First-principles data

Crystal  System  Method  Remark  Result
α-Al₂O₃(0001), hydroxylated, 15.3 bridging OH groups/nm²  reaction O-H* + SiMe3(NMe2) → O-SiMe3* + HNMe2 (first ligand exchange), periodic surface cell, 1.37 nm²  r2SCAN+rVV10  not checked against measurements; the by-product is still bonded  energy of reaction from isolated reactants to adsorbed products, before any product desorbs 1.20 eV
Al(CH₃)₃/Cu(111)  -  rev-vdW-DF2  -  zero-point energy change on adsorption (ΔZPE) -0.01 eV; net Bader charge of the adsorbate 0.05 e; Δφ on adsorption at 0.9 nm² per adsorbate -0.18 eV; highest adsorbate normal-mode frequency (harmonic approximation) 3002 cm⁻¹
surface-hydroxylated m-HfO₂(1̄11) (2.3 OH_t and 2.3 OH_br per nm²)  Hf atom (in C6H18HfN3; bonded to 3 N, and to 2 O of the surface) of the adsorbed product of the step O-H* + HfCp(NMe2)3 → O-Hf(NMe2)3* + CpH, areal coverage of 0.76 per square nanometer  r2SCAN on r2SCAN+rVV10 geometries  the product may have lower forms  Bader charge on Hf in the ground state 2.42 e; Bader charge of Hf with the core hole (hole charge included) 2.46 e; change in adsorbate Bader electron population from the ground state to the core-hole state (overestimates electron transfer) 0.37
α-cristobalite SiO₂(101) surface with 4.9 single silanol groups per nm²  gain peak (mostly the Si-H stretch of SiH3 bonded to O; the lower in wavenumber of 2 such) in the infrared difference spectrum (after less before, reacting groups only, field normal to the surface, 20 cm-1 line width) of the step O-H* + SiH3(NiPr2) → O-SiH3* + HNiPr2, supercell cross-section 1.6 nm²  r2SCAN+rVV10  such values missed their lab check in r2SCAN+rVV10; the product may have lower forms  harmonic vibrational wavenumber ν̃ 2220 cm⁻¹